Calculated properties

Compound, Space group, Method, Permittivity at 633 nm (ε1), Permittivity at 633 nm (ε2)
tetragonal Ca₂CuAl₇, No. 115, DFT-r2SCAN, 5.7, 32
tetragonal Zr₄Ag₃, No. 139, DFT-r2SCAN, 1.3, 24
monoclinic PtTi₄S₈, No. 12, DFT-r2SCAN, 3.6, 11
tetragonal YTiGe, No. 129, DFT-r2SCAN, 9.9, 19
monoclinic Ba₃Rh₂Ga₄, No. 12, DFT-r2SCAN, -1.3, 14
monoclinic Cu₆AuZn₂, No. 12, DFT-r2SCAN, -14, 2.7
orthorhombic TbRhGe, No. 62, DFT-r2SCAN, 6.2, 15
tetragonal V₄Cr₃Rh, No. 123, DFT-r2SCAN, 8.4, 30